Calculated properties

With HSE06, we obtain for PbAl2S4 [Cccm] a calculated energy gap of 3.48 eV.